Simulation summary

* freestanding Hf₀.₅Zr₀.₅O₂ membrane with (101) faces and 6 cation layers, derived from the polar oIII polymorph (Pca2_1), polar along c, Hf and Zr ordered in alternate layers, positive face carrying 1 extra OH⁻ and negative face 1 extra H⁺ per 37 Å²: r²SCAN+rVV10 (remark: not checked against measurements) mean bond length of O bound to 2 cations (at the polarization's negative face) 1.98 Å, mean Bader charge of O bound to 2 cations (at the polarization's negative face) -1.24 e, mean bond length of O bound to 3 cations (at the polarization's negative face) 2.15 Å, mean Bader charge of O bound to 3 cations (at the polarization's negative face) -1.32 e, mean bond length of OH bound to 2 cations (at the polarization's negative face) 2.23 Å, mean Bader charge of OH bound to 2 cations (at the polarization's negative face) -0.71 e
* freestanding ZrO₂ membrane with (111) faces and 5 cation layers, derived from the polar oIII polymorph (Pca2_1), slab at -1.5% equibiaxial strain, polar axis along [001], coverage of 1 OH⁻ (positive face) and 1 H⁺ (negative face) per 44 Å²: r²SCAN+rVV10 (remark: not checked against measurements) mean bond length of O bound to 2 cations (at the polarization's positive face) 2.04 Å, mean Bader charge of O bound to 2 cations (at the polarization's positive face) -1.29 e, mean bond length of O bound to 3 cations (at the polarization's positive face) 2.16 Å, mean Bader charge of O bound to 3 cations (at the polarization's positive face) -1.33 e, mean bond length of O bound to 4 cations (at the polarization's positive face) 2.18 Å, mean Bader charge of O bound to 4 cations (at the polarization's positive face) -1.35 e
* freestanding HfO₂ membrane with (101) faces and 7 cation layers, derived from the polar oIII polymorph (Pca2_1), without surface passivation, polar axis along [001]: r²SCAN+rVV10 (remark: not checked against measurements; it may have no barrier to the lower form; only metastable) mean bond length of O bound to 2 cations (at the polarization's negative face) 1.98 Å, mean Bader charge of O bound to 2 cations (at the polarization's negative face) -1.24 e, mean bond length of O bound to 3 cations (at the polarization's negative face) 2.12 Å, mean Bader charge of O bound to 3 cations (at the polarization's negative face) -1.31 e